Relaxed structures from a DFT study of O on C's site at the coherent twin boundary on (111) in C (Fd-3m)

They can include metastable forms and reference structures, such as a clean host or a free molecule. Learned potentials proposed many of the starting structures, and made any amorphous part.

A guest at one site (C431O), relaxed in r2SCAN:
432
Lattice="7.5515 -4.3599 0 0 8.7197 0 0 0 37.0507" pbc="T T T"
C 7.55 -4.339 1.511
C 3.775 -2.162 1.511
C 6.288 -2.158 1.501
C 2.519 0.021 1.511
C 5.033 0.019 1.508
C 1.259 2.203 1.501
C 3.781 2.202 1.501
C 6.294 2.198 1.511
C 0 4.381 1.508
C 2.518 4.381 1.508
C 5.036 4.378 1.508
C 1.259 6.564 1.519
C 5.035 -2.889 2.023
C 7.543 -2.881 2.008
C 1.259 -0.696 2.038
C 3.776 -0.71 2.026
C 6.29 -0.706 2.019
C 2.527 1.479 2.008
C 5.034 1.47 2.023
C 6.294 3.65 2.026
C 1.259 3.655 2.019
C 3.779 3.654 2.019
C 0 5.835 2.028
C 2.517 5.835 2.028
C 7.538 -2.871 3.537
C 2.531 1.489 3.537
C 5.037 -2.894 3.567
C 1.259 -0.687 3.603
C 3.776 -0.713 3.569
C 6.289 -0.706 3.559
C 5.032 1.466 3.567
C 6.294 3.647 3.569
C 1.259 3.658 3.558
C 3.78 3.654 3.559
C 0.001 5.835 3.57
C 2.516 5.835 3.57
C 1.259 0.825 4.017
C 6.296 -3.627 4.084
C 2.52 -1.43 4.097
C 5.037 -1.444 4.081
C 7.543 -1.424 4.065
C 3.773 0.733 4.084
C 6.291 0.741 4.08
C 2.526 2.936 4.065
C 5.033 2.916 4.081
C 7.549 2.929 4.097
C 1.259 5.106 4.08
C 3.778 5.101 4.08
O 1.259 0.993 5.426
C 5.043 -1.465 5.624
C 7.541 -1.424 5.608
C 3.795 0.706 5.635
C 6.295 0.717 5.625
C 2.528 2.936 5.608
C 5.026 2.895 5.624
C 7.532 2.891 5.64
C 1.259 5.095 5.624
C 3.774 5.077 5.625
C 6.275 5.066 5.635
C 2.537 7.251 5.64
C 6.299 -2.192 6.138
C 5.061 -0.013 6.138
C 7.549 0.01 6.134
C 6.278 2.147 6.141
C 3.77 2.168 6.138
C 1.259 2.26 6.071
C 5.008 4.347 6.138
C 2.52 4.37 6.134
C 1.259 6.54 6.146
C 3.791 6.507 6.141
C 2.735 -0.141 6.236
C 7.334 4.219 6.236
C 1.259 2.141 7.639
C 6.295 -2.196 7.676
C 2.538 -0.033 7.69
C 5.042 -0.019 7.686
C 3.774 2.164 7.676
C 6.287 2.157 7.687
C 0.001 4.346 7.675
C 2.516 4.346 7.675
C 5.027 4.341 7.686
C 7.532 4.327 7.69
C 1.259 6.525 7.682
C 3.782 6.516 7.687
C 7.55 -2.932 8.179
C 3.792 -0.756 8.226
C 6.298 -0.744 8.198
C 2.52 1.428 8.179
C 5.033 1.432 8.201
C 1.259 3.61 8.177
C 3.771 3.616 8.198
C 6.277 3.604 8.226
C 0 5.795 8.2
C 2.518 5.795 8.2
C 5.036 5.792 8.201
C 1.259 7.973 8.195
C 3.785 -0.751 9.776
C 6.296 -0.745 9.763
C 0.002 1.433 9.754
C 2.516 1.433 9.754
C 5.032 1.433 9.766
C 1.259 3.61 9.753
C 3.773 3.615 9.763
C 6.284 3.609 9.776
C 0 5.794 9.764
C 2.518 5.794 9.764
C 5.037 5.793 9.766
C 1.259 7.972 9.761
C 6.296 -2.199 10.278
C 2.518 -0.02 10.279
C 5.038 -0.02 10.286
C 1.259 2.159 10.272
C 3.773 2.161 10.278
C 6.291 2.158 10.287
C 0.002 4.34 10.277
C 2.516 4.34 10.277
C 5.032 4.34 10.287
C 7.551 4.34 10.279
C 1.259 6.521 10.281
C 3.778 6.518 10.287
C 6.295 -2.198 11.819
C 2.517 -0.017 11.819
C 5.037 -0.017 11.823
C 1.259 2.162 11.816
C 3.774 2.162 11.819
C 6.293 2.161 11.823
C 0.002 4.342 11.819
C 2.516 4.342 11.819
C 5.032 4.343 11.823
C 1.259 6.523 11.82
C 3.776 6.52 11.823
C 0 8.703 11.819
C 5.036 -1.471 12.335
C 1.259 0.71 12.332
C 3.776 0.71 12.334
C 6.294 0.709 12.336
C 0.001 2.889 12.332
C 2.516 2.889 12.332
C 5.033 2.889 12.335
C 1.259 5.069 12.334
C 3.775 5.069 12.336
C 6.293 5.07 12.334
C 0 7.25 12.334
C 2.517 7.25 12.334
C 5.035 -1.468 13.875
C 1.259 0.712 13.874
C 3.776 0.712 13.875
C 6.294 0.711 13.876
C 0.001 2.892 13.874
C 2.517 2.892 13.874
C 5.034 2.891 13.875
C 1.259 5.072 13.875
C 3.775 5.071 13.876
C 6.293 5.072 13.875
C 0 7.252 13.875
C 2.517 7.252 13.875
C 3.776 -0.741 14.388
C 6.294 -0.741 14.389
C 0 1.439 14.388
C 2.517 1.439 14.388
C 5.035 1.439 14.389
C 1.259 3.619 14.388
C 3.775 3.619 14.389
C 6.293 3.619 14.388
C 0.001 5.799 14.389
C 2.517 5.799 14.389
C 5.034 5.799 14.389
C 1.259 7.979 14.388
C 3.776 -0.739 15.929
C 6.293 -0.739 15.93
C 0 1.441 15.929
C 2.517 1.441 15.929
C 5.035 1.441 15.93
C 1.259 3.621 15.929
C 3.776 3.621 15.93
C 6.293 3.621 15.929
C 0 5.801 15.93
C 2.517 5.801 15.93
C 5.035 5.801 15.93
C 1.259 7.981 15.929
C 6.293 -2.191 16.443
C 2.517 -0.011 16.443
C 5.035 -0.011 16.443
C 1.259 2.169 16.443
C 3.776 2.169 16.443
C 6.293 2.169 16.443
C 0 4.349 16.443
C 2.517 4.349 16.443
C 5.034 4.349 16.443
C 1.259 6.529 16.443
C 3.776 6.529 16.443
C 0 8.709 16.443
C 6.293 -2.189 17.984
C 2.517 -0.009 17.984
C 5.035 -0.009 17.984
C 1.259 2.171 17.984
C 3.776 2.171 17.984
C 6.293 2.171 17.984
C 0 4.351 17.984
C 2.517 4.351 17.984
C 5.035 4.351 17.984
C 1.259 6.531 17.984
C 3.776 6.531 17.984
C 0 8.711 17.984
C 5.035 -1.462 18.498
C 1.259 0.718 18.498
C 3.776 0.718 18.498
C 6.293 0.718 18.498
C 0 2.898 18.498
C 2.517 2.898 18.498
C 5.035 2.898 18.498
C 1.259 5.078 18.498
C 3.776 5.078 18.498
C 6.293 5.078 18.498
C 0 7.258 18.498
C 2.517 7.258 18.498
C 5.035 -1.459 20.039
C 1.259 0.721 20.039
C 3.776 0.721 20.039
C 6.293 0.721 20.039
C 0 2.901 20.039
C 2.517 2.901 20.039
C 5.035 2.901 20.039
C 1.259 5.08 20.039
C 3.776 5.08 20.039
C 6.293 5.08 20.039
C 0 7.26 20.039
C 2.517 7.26 20.039
C 3.776 -0.732 20.552
C 6.293 -0.732 20.552
C 0 1.448 20.552
C 2.517 1.448 20.552
C 5.035 1.448 20.552
C 1.259 3.628 20.552
C 3.776 3.628 20.552
C 6.293 3.628 20.552
C 0 5.808 20.552
C 2.517 5.808 20.552
C 5.035 5.808 20.552
C 1.259 7.988 20.552
C 3.776 -0.73 22.093
C 6.293 -0.73 22.093
C 0 1.45 22.093
C 2.517 1.45 22.093
C 5.035 1.45 22.093
C 1.259 3.63 22.093
C 3.776 3.63 22.093
C 6.293 3.63 22.093
C 0 5.81 22.093
C 2.517 5.81 22.093
C 5.035 5.81 22.093
C 1.259 7.99 22.093
C 6.293 -2.182 22.607
C 2.517 -0.002 22.607
C 5.035 -0.002 22.607
C 1.259 2.178 22.607
C 3.776 2.178 22.607
C 6.293 2.178 22.607
C 0 4.357 22.607
C 2.517 4.357 22.607
C 5.035 4.357 22.607
C 1.259 6.537 22.607
C 3.776 6.537 22.607
C 0 8.717 22.607
C 3.776 -2.18 24.148
C 6.293 -2.18 24.148
C 0 0 24.148
C 2.517 0 24.148
C 5.035 0 24.148
C 1.259 2.18 24.148
C 3.776 2.18 24.148
C 6.293 2.18 24.148
C 0 4.36 24.148
C 2.517 4.36 24.148
C 5.035 4.36 24.148
C 1.259 6.54 24.148
C 6.293 -3.633 24.662
C 2.517 -1.453 24.662
C 5.035 -1.453 24.662
C 1.259 0.727 24.662
C 3.776 0.727 24.662
C 6.293 0.727 24.662
C 0 2.907 24.662
C 2.517 2.907 24.662
C 5.035 2.907 24.662
C 1.259 5.087 24.662
C 3.776 5.087 24.662
C 0 7.267 24.662
C 6.293 -3.63 26.201
C 2.517 -1.45 26.201
C 5.035 -1.45 26.201
C 1.259 0.729 26.201
C 3.776 0.729 26.201
C 6.293 0.729 26.201
C 0 2.909 26.201
C 2.517 2.909 26.201
C 5.035 2.909 26.201
C 1.259 5.089 26.201
C 3.776 5.089 26.201
C 0 7.269 26.201
C 5.035 -2.903 26.719
C 1.259 -0.723 26.719
C 3.776 -0.723 26.719
C 6.293 -0.723 26.719
C 0 1.457 26.719
C 2.517 1.457 26.719
C 5.035 1.457 26.719
C 1.259 3.637 26.719
C 3.776 3.637 26.719
C 6.293 3.637 26.719
C 0 5.817 26.719
C 2.517 5.817 26.719
C 5.035 -2.901 28.284
C 1.259 -0.721 28.284
C 3.776 -0.721 28.284
C 6.293 -0.721 28.284
C 0 1.459 28.284
C 2.517 1.459 28.284
C 5.035 1.459 28.284
C 1.259 3.639 28.284
C 3.776 3.639 28.284
C 6.293 3.639 28.284
C 0 5.819 28.284
C 2.517 5.819 28.284
C 6.293 -3.626 28.801
C 2.517 -1.447 28.801
C 5.035 -1.447 28.801
C 1.259 0.733 28.801
C 3.776 0.733 28.801
C 6.293 0.733 28.801
C 0 2.913 28.801
C 2.517 2.913 28.801
C 5.035 2.913 28.801
C 1.259 5.093 28.801
C 3.776 5.093 28.801
C 0 7.273 28.801
C 6.293 -3.624 30.34
C 2.517 -1.444 30.34
C 5.035 -1.444 30.34
C 1.259 0.736 30.34
C 3.776 0.736 30.34
C 6.293 0.736 30.34
C 0 2.916 30.34
C 2.517 2.916 30.34
C 5.035 2.916 30.34
C 1.259 5.096 30.34
C 3.776 5.095 30.34
C 0 7.275 30.34
C 3.776 -2.17 30.854
C 6.293 -2.17 30.854
C 0 0.01 30.854
C 2.517 0.01 30.854
C 5.034 0.01 30.854
C 1.259 2.19 30.854
C 3.776 2.19 30.854
C 6.293 2.19 30.854
C 0 4.37 30.854
C 2.517 4.37 30.854
C 5.035 4.37 30.854
C 1.259 6.549 30.854
C 3.776 -2.168 32.395
C 6.293 -2.168 32.395
C 0 0.012 32.395
C 2.517 0.012 32.395
C 5.034 0.012 32.395
C 1.259 2.192 32.395
C 3.776 2.192 32.395
C 6.293 2.192 32.395
C 0 4.372 32.395
C 2.517 4.372 32.395
C 5.035 4.372 32.395
C 1.259 6.552 32.395
C 5.035 -2.894 32.909
C 1.259 -0.714 32.909
C 3.776 -0.714 32.909
C 6.293 -0.714 32.909
C 0 1.466 32.909
C 2.517 1.466 32.909
C 5.035 1.466 32.909
C 1.259 3.646 32.909
C 3.776 3.646 32.909
C 6.294 3.646 32.909
C 0 5.826 32.909
C 2.517 5.826 32.909
C 5.034 -2.892 34.449
C 3.775 -0.712 34.449
C 6.293 -0.712 34.449
C 0 1.468 34.45
C 2.517 1.468 34.45
C 5.035 1.468 34.449
C 1.259 3.649 34.45
C 3.776 3.648 34.449
C 6.294 3.648 34.449
C 1.259 -0.712 34.45
C 0 5.828 34.45
C 2.517 5.828 34.45
C 6.293 -3.618 34.963
C 2.517 -1.438 34.964
C 5.034 -1.438 34.962
C 1.259 0.742 34.964
C 3.776 0.742 34.963
C 6.293 0.742 34.963
C 0 2.923 34.963
C 2.518 2.923 34.963
C 5.036 2.922 34.962
C 1.259 5.103 34.965
C 3.776 5.102 34.963
C 0.001 7.282 34.964
C 6.293 -3.616 36.504
C 2.517 -1.436 36.506
C 5.033 -1.436 36.503
C 1.259 0.744 36.505
C 3.776 0.744 36.504
C 6.293 0.744 36.505
C -0.001 2.925 36.503
C 2.518 2.925 36.503
C 5.036 2.924 36.503
C 1.259 5.106 36.507
C 3.776 5.104 36.505
C 0.001 7.284 36.506
C 3.776 -2.163 37.019
C 6.29 -2.161 37.014
C 0.001 0.017 37.019
C 2.517 0.017 37.019
C 5.033 0.018 37.018
C 1.259 2.199 37.015
C 3.779 2.199 37.014
C 6.294 2.197 37.019
C 0 4.379 37.018
C 2.518 4.379 37.018
C 5.036 4.377 37.018
C 1.259 6.561 37.023

A guest at one site (C431O), relaxed in r2SCAN:
432
Lattice="7.5515 -4.3599 0 0 8.7197 0 0 0 37.0507" pbc="T T T"
C 6.288 -2.177 1.491
C 2.525 -0.005 1.492
C 5.038 -0.001 1.504
C 1.261 2.182 1.494
C 3.786 2.182 1.489
C 6.296 2.179 1.505
C 0.002 4.359 1.505
C 2.52 4.357 1.505
C 5.036 4.358 1.505
C 7.55 4.356 1.494
C 1.262 6.53 1.489
C 3.778 6.537 1.504
C 7.537 -2.899 1.993
C 3.78 -0.73 2.016
C 6.295 -0.727 2.017
C 2.537 1.459 1.99
C 5.038 1.452 2.017
C 1.26 3.632 2.018
C 3.777 3.629 2.018
C 6.294 3.632 2.018
C 0.004 5.813 2.018
C 2.52 5.81 2.017
C 5.035 5.811 2.017
C 1.263 7.973 1.99
C 1.267 -0.728 3.533
C 2.522 1.446 3.533
C 0.004 1.451 3.534
C 3.78 -0.729 3.562
C 6.297 -0.729 3.564
C 5.035 1.45 3.564
C 1.258 3.631 3.565
C 3.773 3.625 3.566
C 6.295 3.634 3.565
C 0.005 5.82 3.566
C 2.52 5.813 3.564
C 5.038 5.81 3.564
C 1.269 0.72 3.799
C 6.298 -3.636 4.079
C 2.524 -1.451 4.077
C 5.038 -1.456 4.078
C 3.776 0.719 4.077
C 6.299 0.731 4.079
C 0.005 2.903 4.079
C 2.506 2.89 4.078
C 5.034 2.903 4.08
C 1.261 5.088 4.08
C 3.775 5.078 4.079
C 0.009 7.284 4.078
C 2.54 -1.464 5.628
C 5.035 -1.454 5.624
C 7.527 -1.427 5.633
C 3.796 0.711 5.628
C 6.309 0.742 5.625
C 2.491 2.868 5.625
C 5.027 2.904 5.625
C 1.257 5.094 5.625
C 3.77 5.064 5.625
C 6.258 5.094 5.633
C 0.02 7.308 5.625
O 1.026 0.861 5.813
C 6.275 -2.17 6.146
C 5.064 0.007 6.139
C 7.549 0.02 6.142
C 3.765 2.164 6.143
C 6.297 2.199 6.142
C 2.502 4.346 6.142
C 5.015 4.351 6.142
C 3.784 6.51 6.139
C 1.267 6.557 6.143
C 7.477 -4.315 6.202
C 2.743 -0.131 6.223
C 1.182 2.222 6.202
C 6.282 -2.174 7.692
C 2.54 -0.013 7.69
C 5.041 0.002 7.689
C 7.549 0.009 7.689
C 1.242 2.198 7.715
C 3.77 2.178 7.684
C 6.291 2.186 7.687
C 2.511 4.358 7.687
C 5.025 4.357 7.689
C 7.528 4.364 7.715
C 1.257 6.545 7.684
C 3.777 6.533 7.689
C 7.537 -2.899 8.224
C 1.258 -0.724 8.198
C 3.789 -0.735 8.229
C 6.292 -0.721 8.208
C 2.515 1.452 8.198
C 5.033 1.454 8.203
C 7.549 1.459 8.204
C 1.253 3.645 8.219
C 3.769 3.632 8.204
C 6.28 3.632 8.219
C 2.515 5.814 8.203
C 5.028 5.811 8.208
C 7.545 -2.903 9.78
C 1.258 -0.725 9.768
C 3.783 -0.731 9.781
C 6.292 -0.724 9.775
C 2.515 1.452 9.768
C 5.032 1.454 9.771
C 7.549 1.457 9.771
C 1.255 3.639 9.778
C 3.771 3.633 9.771
C 6.286 3.632 9.778
C 2.515 5.814 9.771
C 5.031 5.812 9.775
C 6.289 -2.178 10.293
C 2.517 0 10.288
C 5.035 0.001 10.294
C 7.549 0.004 10.292
C 1.256 2.182 10.291
C 3.773 2.18 10.287
C 6.29 2.18 10.291
C 2.515 4.362 10.291
C 5.03 4.36 10.292
C 7.549 4.36 10.291
C 1.257 6.542 10.287
C 3.775 6.538 10.294
C 7.55 -4.36 11.829
C 6.29 -2.179 11.831
C 2.516 0.001 11.828
C 5.034 0.002 11.831
C 7.549 0.002 11.83
C 1.257 2.181 11.829
C 3.773 2.18 11.828
C 6.291 2.18 11.829
C 2.516 4.361 11.829
C 5.031 4.36 11.83
C 1.257 6.541 11.828
C 3.774 6.539 11.831
C 6.291 -3.633 12.343
C 2.515 -1.453 12.342
C 5.032 -1.452 12.344
C 7.55 -1.452 12.343
C 1.257 0.727 12.342
C 3.774 0.727 12.342
C 6.291 0.728 12.345
C 2.515 2.907 12.342
C 5.032 2.907 12.342
C 7.55 2.907 12.342
C 1.257 5.088 12.342
C 3.774 5.087 12.345
C 6.291 -3.633 13.882
C 2.515 -1.453 13.882
C 5.033 -1.453 13.883
C 7.55 -1.453 13.882
C 1.257 0.727 13.882
C 3.774 0.727 13.882
C 6.291 0.727 13.883
C 2.516 2.907 13.882
C 5.032 2.907 13.882
C 7.55 2.907 13.882
C 1.257 5.087 13.882
C 3.774 5.087 13.883
C 5.033 -2.906 14.396
C 7.55 -2.906 14.395
C 1.257 -0.726 14.395
C 3.774 -0.726 14.396
C 6.291 -0.726 14.396
C 2.516 1.454 14.395
C 5.033 1.454 14.396
C 7.55 1.454 14.396
C 1.257 3.634 14.395
C 3.774 3.633 14.396
C 6.291 3.634 14.395
C 2.516 5.814 14.396
C 5.033 -2.906 15.936
C 7.55 -2.906 15.935
C 1.257 -0.726 15.935
C 3.774 -0.726 15.936
C 6.292 -0.726 15.936
C 2.516 1.454 15.935
C 5.033 1.454 15.936
C 7.55 1.454 15.936
C 1.257 3.634 15.935
C 3.774 3.633 15.936
C 6.292 3.633 15.935
C 2.516 5.814 15.936
C 7.55 -4.36 16.449
C 3.775 -2.18 16.449
C 6.292 -2.18 16.449
C 2.516 0 16.449
C 5.033 0 16.449
C 7.55 0 16.449
C 1.257 2.18 16.449
C 3.774 2.18 16.449
C 6.292 2.18 16.449
C 2.516 4.36 16.449
C 5.033 4.36 16.449
C 1.257 6.54 16.449
C 7.551 -4.36 17.989
C 3.775 -2.18 17.989
C 6.292 -2.18 17.989
C 2.516 0 17.989
C 5.033 0 17.989
C 7.551 0 17.989
C 1.258 2.18 17.989
C 3.775 2.18 17.989
C 6.292 2.18 17.989
C 2.516 4.36 17.989
C 5.033 4.36 17.989
C 1.258 6.54 17.989
C 6.292 -3.633 18.502
C 2.516 -1.453 18.502
C 5.033 -1.453 18.502
C 7.551 -1.453 18.502
C 1.258 0.727 18.502
C 3.775 0.727 18.502
C 6.292 0.727 18.502
C 2.516 2.907 18.502
C 5.033 2.907 18.502
C 7.551 2.907 18.502
C 1.258 5.087 18.502
C 3.775 5.087 18.502
C 6.292 -3.633 20.042
C 2.517 -1.453 20.042
C 5.034 -1.453 20.042
C 1.258 0.727 20.042
C 3.775 0.727 20.042
C 6.292 0.727 20.042
C -0.001 2.907 20.042
C 2.517 2.907 20.042
C 5.034 2.907 20.042
C 1.258 5.086 20.042
C 3.775 5.086 20.042
C -0.001 7.266 20.042
C 5.034 -2.907 20.555
C 1.258 -0.727 20.555
C 3.775 -0.727 20.555
C 6.292 -0.727 20.555
C -0.001 1.453 20.555
C 2.517 1.453 20.555
C 5.034 1.453 20.555
C 1.258 3.633 20.555
C 3.775 3.633 20.555
C 6.292 3.633 20.555
C -0.001 5.813 20.555
C 2.517 5.813 20.555
C 5.034 -2.907 22.095
C 1.258 -0.727 22.095
C 3.775 -0.727 22.095
C 6.293 -0.727 22.095
C 0 1.453 22.095
C 2.517 1.453 22.095
C 5.034 1.453 22.095
C 1.258 3.633 22.095
C 3.775 3.633 22.095
C 6.293 3.633 22.095
C 0 5.813 22.095
C 2.517 5.813 22.095
C 3.776 -2.18 22.608
C 6.293 -2.18 22.608
C 0 0 22.608
C 2.517 0 22.608
C 5.034 0 22.608
C 1.258 2.18 22.608
C 3.776 2.18 22.608
C 6.293 2.18 22.608
C 0 4.36 22.608
C 2.517 4.36 22.608
C 5.034 4.36 22.608
C 1.258 6.539 22.608
C 3.776 -2.18 24.148
C 6.293 -2.18 24.148
C 0 0 24.148
C 2.517 0 24.148
C 5.034 0 24.148
C 1.259 2.179 24.148
C 3.776 2.179 24.148
C 6.293 2.179 24.148
C 0 4.359 24.148
C 2.517 4.359 24.148
C 5.034 4.359 24.148
C 1.259 6.539 24.148
C 6.293 -3.634 24.661
C 2.517 -1.454 24.661
C 5.034 -1.454 24.661
C 1.259 0.726 24.661
C 3.776 0.726 24.661
C 6.293 0.726 24.661
C 0 2.906 24.661
C 2.517 2.906 24.661
C 5.034 2.906 24.661
C 1.259 5.086 24.661
C 3.776 5.086 24.661
C 0 7.266 24.661
C 6.293 -3.634 26.2
C 2.518 -1.454 26.2
C 5.035 -1.454 26.2
C 1.259 0.726 26.2
C 3.776 0.726 26.2
C 6.293 0.726 26.2
C 0 2.906 26.2
C 2.518 2.906 26.2
C 5.035 2.906 26.2
C 1.259 5.086 26.2
C 3.776 5.086 26.2
C 0 7.266 26.2
C 5.035 -2.907 26.717
C 1.259 -0.727 26.717
C 3.776 -0.727 26.717
C 6.293 -0.727 26.717
C 0.001 1.453 26.717
C 2.518 1.453 26.717
C 5.035 1.453 26.717
C 1.259 3.633 26.717
C 3.776 3.633 26.717
C 6.293 3.633 26.717
C 0.001 5.812 26.717
C 2.518 5.812 26.717
C 5.035 -2.907 28.281
C 1.259 -0.728 28.281
C 3.777 -0.728 28.281
C 6.294 -0.728 28.281
C 0.001 1.452 28.281
C 2.518 1.452 28.281
C 5.035 1.452 28.281
C 1.259 3.632 28.281
C 3.777 3.632 28.281
C 6.294 3.632 28.281
C 0.001 5.812 28.281
C 2.518 5.812 28.281
C 6.294 -3.634 28.797
C 2.518 -1.454 28.797
C 5.035 -1.454 28.797
C 1.259 0.726 28.797
C 3.777 0.726 28.797
C 6.294 0.726 28.797
C 0.001 2.906 28.797
C 2.518 2.906 28.797
C 5.035 2.906 28.797
C 1.259 5.086 28.797
C 3.777 5.086 28.797
C 0.001 7.266 28.797
C 6.294 -3.634 30.336
C 2.518 -1.454 30.336
C 5.035 -1.454 30.336
C 1.26 0.726 30.336
C 3.777 0.726 30.336
C 6.294 0.726 30.336
C 0.001 2.905 30.336
C 2.518 2.905 30.336
C 5.036 2.906 30.336
C 1.26 5.085 30.336
C 3.777 5.085 30.336
C 0.001 7.265 30.336
C 3.777 -2.181 30.849
C 6.294 -2.181 30.849
C 0.001 -0.001 30.849
C 2.518 -0.001 30.849
C 5.036 -0.001 30.849
C 1.26 2.179 30.849
C 3.777 2.179 30.849
C 6.294 2.179 30.849
C 0.001 4.359 30.849
C 2.518 4.359 30.849
C 5.036 4.359 30.849
C 1.26 6.539 30.849
C 3.777 -2.181 32.389
C 6.294 -2.181 32.389
C 0.002 -0.001 32.389
C 2.519 -0.001 32.389
C 5.036 -0.001 32.389
C 1.26 2.179 32.389
C 3.777 2.179 32.389
C 6.295 2.179 32.389
C 0.001 4.358 32.389
C 2.519 4.358 32.389
C 5.036 4.359 32.389
C 1.26 6.538 32.389
C 5.036 -2.908 32.902
C 1.26 -0.728 32.903
C 3.777 -0.728 32.902
C 6.294 -0.728 32.902
C 0.002 1.452 32.903
C 2.519 1.452 32.903
C 5.036 1.452 32.902
C 1.26 3.632 32.902
C 3.778 3.632 32.902
C 6.295 3.632 32.902
C 0.002 5.812 32.902
C 2.519 5.811 32.902
C 5.036 -2.908 34.442
C 1.26 -0.728 34.443
C 3.777 -0.728 34.441
C 6.294 -0.728 34.442
C 0.002 1.452 34.443
C 2.519 1.452 34.443
C 5.037 1.452 34.442
C 1.26 3.631 34.441
C 3.778 3.632 34.442
C 6.295 3.632 34.441
C 0.002 5.811 34.442
C 2.519 5.811 34.442
C 6.294 -3.635 34.956
C 5.035 -1.454 34.955
C 1.26 0.725 34.956
C 3.779 0.725 34.955
C 6.295 0.725 34.957
C 0.001 2.906 34.956
C 2.52 2.906 34.955
C 5.038 2.906 34.955
C 1.261 5.083 34.955
C 3.778 5.085 34.957
C 0.002 7.264 34.955
C 2.519 7.264 34.955
C 5.035 -1.454 36.494
C 1.261 0.725 36.496
C 3.78 0.726 36.494
C 6.295 0.725 36.498
C 0.001 2.906 36.495
C 2.521 2.906 36.495
C 5.039 2.906 36.494
C 1.261 5.082 36.494
C 3.778 5.085 36.498
C 6.293 5.085 36.495
C 0.002 7.263 36.495
C 2.52 7.263 36.494
C 6.29 -2.179 37.005
C 2.522 -0.003 37.006
C 5.037 -0.001 37.011
C 1.261 2.181 37.007
C 3.783 2.181 37.004
C 6.296 2.179 37.011
C 0.002 4.359 37.012
C 2.519 4.357 37.011
C 5.036 4.358 37.012
C 1.261 6.532 37.004
C 3.778 6.538 37.011
C 0 8.717 37.007
